Computed values

formula, space group, system, functional, remark, Marcus barrier for hole capture in charge state 0 [eV]
HZO, Pc, "C–H defect pair (C_O–H_i), at an O site coordinated by 1 Hf and 2 Zr (mean distance 2.11 Å), magnetic moment 0 μB in charge state +1 and 1 μB in charge state 0", HISS, "a lower electronic state was found; one charge is never the lowest (negative U); the carrier changes its orbital on the way; one vibration describes it poorly; other motions may carry the capture; the host also self-traps holes; from an extrapolated curve; such barriers missed their lab check, and real ones can be far lower", 0.03